Computed values

GGA-PBEsol predicts that Sr3Ag2Mg2P4 in P-3m1 (-2% biaxial strain in the (10-10) plane) (remark: doubtful: the gap is so narrow that the bands may be crossed or inverted) has a calculated smallest direct gap of 0.611 eV.
r²SCAN gives HfNb2C in Cmmm a density of 9.709 g/cm³, a mean distance to the nearest neighbour of 2.210 Å, a lattice constant a of 4.744 Å, a lattice constant b of 8.755 Å, a lattice constant c of 3.099 Å and a mean distance from the Nb site to its 2 nearest neighbours of 2.156 Å.
GGA-PBEsol gives Na2CdSiSeTe3 in Cm a bulk modulus of 23 GPa.
GGA-PBEsol predicts that Hf3ZrC4 in P4/mmm has a calculated band gap of 0.00 eV.
HSE06 gives Zr3SeS in Cmcm a volume of 20.7 Å³/atom.
r²SCAN gives NaPt2S3 in R-3m (remark: without LO-TO splitting) a top optical phonon of 355 cm-1.
GGA-PBEsol gives zinc blende BAs (at 6 GPa) a calculated smallest direct gap of 3.301 eV. Experiment gives BAs (F-43m) at ambient pressure a smallest direct gap of 4.12 eV (298 K, ellipsometry).
GGA-PBEsol gives CsSbTeO6 in P312 a lowest optical phonon at the zone centre (negative if imaginary) of 52.91 cm⁻¹, a mean electronic relative permittivity of 3.128, a long-wavelength refractive index (mean over directions) of 1.769 and a birefringence (extraordinary less ordinary index) of -0.227.
LDA predicts that CaCrF6 in R-3m has a net moment of 0.25 μB/atom.
revTPSS predicts that ZrTi3Mo6Cr2 in R3m (remark: doubtful: it includes the strain energy of another functional's geometry) has an energy of formation of 0.01 eV/atom.
MS-PBEl gives Fe4Ga3 in I4/mmm (on the lattice of Fe4Al3) a net moment of 1.35 μB/atom.
r²SCAN predicts that Ba5SrS2Se4 in C2/m (remark: without LO-TO splitting) has a top optical phonon of 213 cm-1.